Calculated properties

DFT (r2SCAN) predicts that the B-decorated (10-13)[1-210] symmetric tilt grain boundary in hcp Ru (interstitial segregant, 1.5 atoms/nm² of boundary) has a minimum B–Ru separation of 2.11 Å, a Bader partial charge on the B solute of -0.16 e and a dilation normal to the GB plane relative to the clean GB of 0.04 Å.